Calculations on the complex formed by a vacancy on the oxygen sublattice and silicon at the yttrium position in bixbyite Y2O3 (charge +2, spin 1/2, on the Y site with 6 O at a mean 2.28 Å, about C1 symmetry, nucleus: Y with 5 O at 2.20 to 2.51 Å, 4.01 Å from the atom with the most spin) with r²SCAN on HSE06 geometries yield a site spin magnetisation (Voronoi-cell integration) of 0.187 electrons.